r²SCAN run on ordered Ge0.5Sn0.5S0.75Se0.25 (R3m), shear strain of +1.12% between the [1-100] and [0001] directions (remark: doubtful: it relaxed to a cell whose proportions differ from the given one's by over 8%) finished: theoretical VBM–CBM gap = 0.11 eV
HSE06 run on Cs2CaCdP2 (P-4m2) finished: theoretical VBM–CBM gap = 1.71 eV
r²SCAN run on InGaAs2 (Cm), +0.75% biaxial strain in the (001) plane finished: theoretical VBM–CBM gap = 0.28 eV; vs measured: Ga0.5In0.5As (alloy, F-43m): band gap 0.72 eV (polycrystal, 300 K, direct, n = 5e16 to 2.5e18 cm-3, photoconductivity)
BEEF-vdW run on AuO (P42/mmc) finished: theoretical VBM–CBM gap = 0.00 eV
HSEsol run on Y3InN (Pm-3m) finished: theoretical VBM–CBM gap = 0.00 eV
HSE12 run on Au3Sn2Pb (R32) finished: theoretical VBM–CBM gap = 0.00 eV
HSE06 run on TiVCN (P4mm) finished: theoretical VBM–CBM gap = 0.00 eV
evGW0@PBEsol run on ordered In0.5AlGa0.5O3 (Cm) finished: theoretical VBM–CBM gap = 5.05 eV
HSEsol run on Ta2AuMg (P4/mmm) finished: theoretical VBM–CBM gap = 0.00 eV
HISS run on Au3BiTe4 (C2/m), at the lattice parameters of Ag3BiTe4 finished: theoretical VBM–CBM gap = 0.00 eV
HSE06 run on NaPN2 (Fd-3m) finished: theoretical VBM–CBM gap = 1.60 eV
LDA run on GaB4As3PSb (P1), under uniaxial strain of -2.4% in the [100] direction, other dimensions fixed finished: theoretical VBM–CBM gap = 0.74 eV